DFT results

When the point defect Cd_Si in Si2CN4 in Aea2 is calculated with r²SCAN (remark: this charge state isn't settled), the Bader charge on Cd for defect charge state q = +2 is 1.16 e, the Bader charge on Cd for defect charge state q = -2 is 1.17 e and the Bader charge on Cd for defect charge state q = -4 is 1.16 e.